DFT results

Task: estimate the r2SCAN result for Ba3Ti2O7 [I4/mmm].
Answer: heat of formation -3.3 eV atom⁻¹

Task: estimate the r2SCAN result for As₃GeInZn [No. 8].
Answer: cell volume per atom 25 A^3/atom

Task: estimate the r2SCAN+U with independent particles and r2SCAN+U's gap, at long wavelengths result for MgNi₄O₈ [No. 166] (gap: own, wavelength: 589, thickness: 500).
Answer: independent-particle refractive index in the long-wavelength limit 2.876 and zero-frequency birefringence at the independent-particle level 0.558

Task: estimate the linear response in r2SCAN result for BiCHf₂ [No. 194].
Answer: λ_ep (r2SCAN) 0.53

Q: What does isotropic Eliashberg theory in r2SCAN give for η-Hf3N2 [R-3m]?
A: The superconducting critical temperature T_c from the isotropic Eliashberg equations is 0.0 K.

Q: What does PBEsol give for HfNi12Zn3 [Im-3m]?
A: The bulk modulus B_0 is 200 GPa.

Task: estimate the Boltzmann equation in r2SCAN, with In's mass set to 27 result for Al₂InN₃ [No. 36] (temperature: 300, mass of: In, mass: 27.0).
Answer: Tr(κ_ph)/3 at T = 300 K from the phonon Boltzmann equation at the r2SCAN level, with one atomic species assigned a different mass 125.86 W/m·K, largest principal value of the r2SCAN BTE lattice thermal conductivity tensor at 300 K with the mass of one element artificially altered 130.11 W/m·K, r2SCAN BTE phonon thermal conductivity κ_ph in the direction of poorest heat conduction at 300 K, with one element assigned a different mass 117.47 W/m·K, κ_lat anisotropy ratio (max/min) at 300 K from the r2SCAN phonon BTE with mass substitution on a single element 1.11, direction-averaged κ_L at 300 K without isotope scattering (r2SCAN phonon BTE, modified atomic mass for one element) 126.07 W/m·K and average frequency-normalised phonon broadening at 300 K from Boltzmann transport in r2SCAN with a modified mass for one element 0.20 %

Q: What does r2SCAN give for SSc₂Se₂ [No. 12]?
A: The cell volume per atom is 23 A^3/atom.

Task: estimate the r2SCAN result for Ba₂Cu₂La₂O₁₁Ti₂ [No. 123].
Answer: maximum local magnetic moment 0.50 Bohr magnetons and saturation magnetisation μ_0M_s 0.00 T

Task: estimate the Boltzmann equation in r2SCAN result for Ba₂O₆SbSc [No. 225].
Answer: r2SCAN BTE coherent share of κ_lat at 300 K 3.31 %, lattice thermal conductivity anisotropy ratio κ_max/κ_min at 300 K (BTE, r2SCAN) 1.00, smallest principal value of the lattice thermal conductivity tensor at 300 K from the Boltzmann transport equation with r²SCAN 8.98 W/m·K, average frequency-normalised phonon broadening at 300 K at the r2SCAN level 1.5 % and lattice thermal conductivity (κ_xx + κ_yy + κ_zz)/3 at 300 K (r2SCAN, BTE) 8.98 W/m·K

Task: estimate the r2SCAN result for La3Cu2Ge4 [P-62m].
Answer: cell volume per atom 22 A^3/atom

Q: What does r2SCAN give for Mn2FeAl3 [C2/m]?
A: The bulk modulus B_0 is 110 GPa.

Task: estimate the r2SCAN+U result for CaCuO₃Sr [No. 44].
Answer: maximum local magnetic moment 0.54 Bohr magnetons, saturation magnetisation μ_0M_s 0.00 T and energetic preference for ferromagnetism over the lowest-lying alternative ordering -179 meV per magnetic atom

Q: What does r2SCAN give for spinel Cr₂HgO₄?
A: The density is 7.47 g/cm³, the E_compound − E_competing phases is 46 meV atom⁻¹ and the cohesion energy is 4.52 eV atom⁻¹.
Measurements on Cr2HgO4 (Fd-3m) find a density of 7540 kg/m³ (cubic F).

Task: estimate the r2SCAN result for AlBMo MAB phase.
Answer: electrical resistivity of a square nanowire 8 nm wide at 300 K (r2SCAN, with any SOC correction) 23.7 micro-ohm cm, electron Drude lifetime τ_D at T = 300 K from r2SCAN, with spin–orbit correction if any 23.1 fs, phonon-limited resistivity at 77 K from the Ziman formula (r2SCAN, including any spin-orbit correction) 1.81 micro-ohm cm, ħω_p (r2SCAN, incl. any SOC correction) 3.14 eV, (1/ρ)(dρ/dT) of the phonon-limited resistivity at 300 K in r2SCAN with any SOC correction 0.439 % per K and ρ_max/ρ_min over directions (r2SCAN, SOC-corrected where applicable) 6.47

Task: estimate the DD-r2SCANH with spin-orbit coupling result for S₆Sb₃Sc [No. 148].
Answer: calculated bandgap energy 2.4 eV